orthorhombic Ti2HfCo6Si6 [Fmmm] by LDA → DOS near EF (about ±0.4 eV) 0.632 states/eV per atom
orthorhombic PbTi3 [Cmcm] by PBEsol → volume 17.9 A^3/atom
(11-20)-oriented trigonal Sn2InTe3 surface [P-3m1], 6.6-Å-thick slab by MS1 → calculated bandgap 0.00 eV
orthorhombic RhNbP [Pnma] by r²SCAN → DOS near EF (about ±0.4 eV) 0.583 states/eV per atom